DFT results

formula; system; functional; density (ρ) [g/cm³]; ω_eff,⊥ of the polar phonons (⊥ c) [cm⁻¹]; c-axis effective polar phonon wavenumber [cm⁻¹]
wurtzite GaN with Sc on 16.7% of the cation sites; (0001) film at 0% biaxial strain, one quasi-random Ga40Sc8N48 cell; r²SCAN+rVV10; 5.614; 548; 503